Computed values

Rh3CaGe2 [P6/mmm], uniaxial strain ∥ [0001]: -2% | PBEsol | strain energy per atom: 5.186 meV/atom | σ_uniaxial (tensile > 0): -4.888 GPa
Ti3Au5 [P4/mmm], +0.75% shear strain between [001] and [100] | PBEsol | strain energy per atom: 0.205 meV/atom | tangential stress: 0.545 GPa